At the PET-OMat-S (machine-learned potential) level, Y₆SbAs₃Se₂ (C2, No. 5) shows a volume of 25.4 Å³ per atom. According to HSE06, tetragonal zircon VBiO₄ (+2.25% (001) biaxial strain, out-of-plane dimension fixed) has a lowest optical phonon at the zone centre (negative if imaginary) of -66.20 cm⁻¹. At the PBEsol level, Hg₂Cd₂Se₂STe (Pm, No. 6) shows a shear modulus (Hill average) of 13.92 GPa, a Young's modulus (Hill average) of 38.18 GPa, a highest zone-centre vibration of the computed cell of 245.7 cm⁻¹, an energy of mixing from Cd2Hg2Se3Te and Cd2Hg2S3Te in the Pm structure of 1.945 meV/atom, a Poisson's ratio (Hill average) of 0.372 and a longitudinal speed of sound in a polycrystal of 3.175 km/s. At the r²SCAN level, VCsSSe₂ (P-1, No. 2) shows a largest spin moment on one atom of 1.030 μB.